Task: estimate the HSE result for Ba5ZrN4F2 [Amm2].
Answer: calculated bandgap energy 1.81 eV

Q: What does r²SCAN+rVV10 give for K2HgZn2Se4 [C2/m]?
A: The calculated bandgap energy is 1.09 eV.

Q: What does HSE give for Sr6Lu2Al4O15 [C2]?
A: The calculated bandgap energy is 5.71 eV.

Q: What does HSE give for K3Na3CrBr8 [C2/m]?
A: The calculated bandgap energy is 2.92 eV.

Q: What does HSE give for TeSe3O9 [Cc]?
A: The calculated bandgap energy is 3.66 eV.

Task: estimate the HSE result for Fr2NaHoBr6 [Fm-3m] (remark: 4f levels left out).
Answer: calculated bandgap energy 5.58 eV

Task: estimate the r²SCAN result for Tl2AgBiF6 [C2/m].
Answer: calculated bandgap energy 2.58 eV

Q: What does r²SCAN give for Co2Ni2Pt3 [C2/m]?
A: The calculated bandgap energy is 0.00 eV.

Q: What does r²SCAN give for LaBi2IO8 [Cmmm]?
A: The calculated bandgap energy is 1.44 eV.

Q: What does HSE give for Tl2LaYSe4 [P2/m]?
A: The calculated bandgap energy is 1.80 eV.

Q: What does HSE give for CsLiPb2Cl6 [P1]?
A: The calculated bandgap energy is 3.74 eV.

Task: estimate the HSE result for ErAuSn [P63mc] (remark: 4f levels left out).
Answer: calculated bandgap energy 0.00 eV

Task: estimate the r²SCAN result for YPd3Zn2 [P6/mmm].
Answer: calculated bandgap energy 0.00 eV

Task: estimate the HSE result for La3PuO8 [Cmcm].
Answer: calculated bandgap energy 3.03 eV

Task: estimate the HSE result for BaCu4Se3 [Cmcm].
Answer: calculated bandgap energy 0.69 eV

Task: estimate the HSE result for Ba3InBi3 [P63/m].
Answer: calculated bandgap energy 0.97 eV

Q: What does HSE give for La2LuSbO7 [Imma]?
A: The calculated bandgap energy is 4.34 eV.

Task: estimate the HSE result for SrYCuTeS2 [Cmcm].
Answer: calculated bandgap energy 1.48 eV

Q: What does HSE give for Sr6HoSc(BO3)6 [R-3] (remark: 4f levels left out)?
A: The calculated bandgap energy is 6.57 eV.

Task: estimate the r²SCAN result for Y4CoZn [C2/c].
Answer: calculated bandgap energy 0.00 eV

Q: What does HSE give for Pr2ErIn3Te6 [C2/m] (remark: 4f levels left out)?
A: The calculated bandgap energy is 0.17 eV.

Q: What does HSE give for CsTl2AcBr6 [R3]?
A: The calculated bandgap energy is 4.60 eV.

Task: estimate the HSE result for Hf2(PO4)2(SO4) [Cc].
Answer: calculated bandgap energy 6.90 eV

Q: What does HSE give for Na2SmSbS4 [P2/m] (remark: 4f levels left out)?
A: The calculated bandgap energy is 2.00 eV.

Task: estimate the HSE result for BaIr2GaAs [I4mm].
Answer: calculated bandgap energy 0.00 eV

Q: What does HSE give for TlPbAlF6 [Imma]?
A: The calculated bandgap energy is 5.60 eV.

Task: estimate the HSE result for Rb2ZrCl2F4 [C2/m].
Answer: calculated bandgap energy 6.66 eV

Q: What does r²SCAN give for Y2Ni3Cu4 [Fmmm]?
A: The calculated bandgap energy is 0.00 eV.

Q: What does r²SCAN give for CmFePO [P4/nmm]?
A: The calculated bandgap energy is 0.00 eV.

Q: What does HSE give for CeAl2PuO6 [C2]?
A: The calculated bandgap energy is 2.65 eV.

Q: What does HSE give for CaPuF6 [Fm-3m]?
A: The calculated bandgap energy is 4.07 eV.

Task: estimate the HSE result for RbFeMo2O8 [P-3].
Answer: calculated bandgap energy 3.95 eV